Simulation summary

Ni2Si on AlAs(110)
functional: r²SCAN
energy per unit interface area: 1.52 J/m²

Fm-3m MgO(100) on Fd-3m Si(100), fit 2
functional: r2SCAN+rVV10
shortest film–substrate distance: 1.74 Å
interface dipole: -1.80 eV

Fm-3m Pt(111) deposited on Fddd TiGe2(111)
functional: r2SCAN+rVV10
work of interfacial separation: 3.60 J/m²
shortest film–substrate distance: 2.31 Å
work function difference (Pt minus TiGe2): 1.34 eV

Pm-3m Ni3Ge(110) deposited on Ia-3 Sc2O3(110)
functional: r2SCAN+rVV10
shortest film–substrate distance: 1.86 Å
interface dipole: 1.58 eV

RuO2 on SiGe(001)
functional: r²SCAN
energy per unit interface area: -3.57 J/m²

R-3m RbHoSe2(0001) on Fm-3m CaSe(100)
functional: r2SCAN+rVV10
work of interfacial separation: 0.162 J/m²
shortest film–substrate distance: 3.64 Å
interface dipole: -0.752 eV

P6_3/mmc Hf(10-10) deposited on Im-3m Ra(100)
functional: r2SCAN+rVV10
work of interfacial separation: 1.61 J/m²
shortest film–substrate distance: 3.34 Å
work function difference (Hf minus Ra): 1.68 eV

Pm-3m RuAl(110)/Pnnm In4Te3(010) interface, lattice match 2
functional: r2SCAN+rVV10 with HSE06 band edges
remark: this method failed a lab check: a barrier's change between two metals on one substrate
n-type barrier height: 0.0681 eV
p-type barrier height: 0.398 eV

Imm2 Cu2GeTe3(010) on P63/m Ba4Ta2O9(10-10)
functional: r2SCAN+rVV10
remark: this method failed a lab check: work of separation
work of interfacial separation: 0.533 J/m²

Fm-3m KCl(100)/P6_3/mmc SrCuAs(10-12) interface, lattice match 2
functional: r2SCAN+rVV10 with HSE06 band edges
VBO (KCl − SrCuAs): -5.74 eV
CBO (KCl − SrCuAs): 0.326 eV

Hf3Ta2Ge3 in P6_3/mcm, hexagonal
functional: r2SCAN+rVV10
atomic volume: 17.8 A^3/atom

P-3m1 MgAl2C2(0001)/Pm-3m SrZrO3(100) interface
functional: r2SCAN+rVV10 with HSE06 band edges
VBO (MgAl2C2 − SrZrO3): 2.67 eV
CBO (MgAl2C2 − SrZrO3): 0.351 eV

P-3m1 SnS2(0001) deposited on R-3m RbSmO2(0001)
functional: r2SCAN+rVV10
work of interfacial separation: 0.405 J/m²
shortest film–substrate distance: 3.50 Å
interface dipole: 3.44 eV

PtSeTe on PtSeS
functional: r2SCAN+rVV10 with HSE06 band edges
remark: this method failed a lab check: barrier for holes
VBO (PtSeS − PtSeTe): -1.54 eV

P213 PdGa(100) on Pca21 ZrO2(100)
functional: r2SCAN+rVV10 with HSE06 band edges
remark: this method failed a lab check: a barrier's change between two metals on one substrate
n-type barrier height: 1.10 eV
p-type barrier height: 4.40 eV

Cmce P(010) deposited on Fm-3m K2PtCl6(111)
functional: r2SCAN+rVV10
work of interfacial separation: 0.263 J/m²
shortest film–substrate distance: 3.35 Å
interface dipole: -0.341 eV

Nb/a-HfO2 stack
functional: r²SCAN
remark: a learned potential made the glass; this method failed a lab check: effective work function on HfO₂
gate electrode EWF: 3.74 eV

Fm-3m Ag(100) deposited on P-6m2 WC(10-10)
functional: r2SCAN+rVV10
work of interfacial separation: 2.60 J/m²
shortest film–substrate distance: 2.46 Å
work function difference (Ag minus WC): -1.17 eV

R3m GeTe(11-20)/P6_3/m Ba4Ta2O9(0001) interface
functional: r2SCAN+rVV10 with HSE06 band edges
VBO (GeTe − Ba4Ta2O9): 0.314 eV
CBO (GeTe − Ba4Ta2O9): -4.58 eV

P63/mmc C(0001) on Pm-3m Ca3SnO(110)
functional: r2SCAN+rVV10 with HSE06 band edges
remark: this method failed a lab check: a barrier's change between two metals on one substrate
n-type barrier height: 0.715 eV
p-type barrier height: -0.474 eV

Cu on GaAs(001)
functional: r2SCAN with HSE06 band edges
remark: this method failed a lab check: a barrier's change between two contacts on one III–V crystal; this method failed a lab check: a barrier's change between two nitrides or other such compounds on Si or Ge
n-type barrier height: 0.703 eV
p-type barrier height: 0.522 eV
observed: Cu on GaAs: Schottky barrier for electrons 0.82 eV (single crystal, (110) face, n-type, clean surface, internal photoemission), Schottky barrier for holes 0.45 eV (single crystal, (100) face, p-type, I-V)

R-3m SmSI(0001)/R-3m LaCuO2(01-12) interface
functional: r2SCAN+rVV10 with HSE06 band edges
remark: 4f levels left out
VBO (SmSI − LaCuO2): -1.38 eV
CBO (SmSI − LaCuO2): -2.02 eV

MgCrO4 (magnesium chromate) in Cmcm, orthorhombic
functional: r2SCAN+rVV10
enthalpy of formation: -2.31 eV per atom
observed: MgCrO4 (phase not stated): formation enthalpy -318.3 kcal/mol

Pnma CaMnO3(100)/P2_1/m ZrS3(001) interface
functional: r2SCAN+rVV10 with HSE06 band edges
VBO (CaMnO3 − ZrS3): -0.664 eV
CBO (CaMnO3 − ZrS3): -0.720 eV

Fm-3m Ag(111)/F-43m LuNiSb(110) interface
functional: r2SCAN+rVV10 with HSE06 band edges
remark: this method failed a lab check: a barrier's change between two metals on one substrate
n-type barrier height: 0.310 eV
p-type barrier height: 0.0337 eV

Pbam Bi2Al4O9(100) on P42/mnm CoF2(100), fit 2
functional: r2SCAN+rVV10 with HSE06 band edges
VBO (Bi2Al4O9 − CoF2): 2.09 eV
CBO (Bi2Al4O9 − CoF2): 0.981 eV

P4_2/mnm MoO2(101) deposited on R-3m Bi2Te2S(0001)
functional: r2SCAN+rVV10
shortest film–substrate distance: 2.83 Å
interface dipole: -0.701 eV

I4/mmm In(101) on Pm-3m Ti3AlN(100), fit 3
functional: r2SCAN+rVV10
work of interfacial separation: 2.05 J/m²
shortest film–substrate distance: 2.89 Å
work function difference (In minus Ti3AlN): -0.158 eV

Rh(111) on BiOCl(001) (matlockite structure)
functional: r2SCAN+rVV10 with HSE06 band edges
n-type barrier height: 0.0874 eV

Cmcm TiSi2(021)/R-3c LaAlO3(11-20) interface
functional: r2SCAN+rVV10 with HSE06 band edges
remark: this method failed a lab check: a barrier's change between two metals on one substrate
n-type barrier height: 1.13 eV
p-type barrier height: 4.11 eV

Pm-3m KNiF3(100)/Pm-3m BaSnO3(100) interface
functional: r2SCAN+rVV10 with HSE06 band edges
VBO (KNiF3 − BaSnO3): -1.44 eV
CBO (KNiF3 − BaSnO3): 2.22 eV

P2_1/c Ag2SiS3(001)/P4/nmm BaHBr(001) interface
functional: r2SCAN+rVV10 with HSE06 band edges
VBO (Ag2SiS3 − BaHBr): 0.537 eV
CBO (Ag2SiS3 − BaHBr): -1.04 eV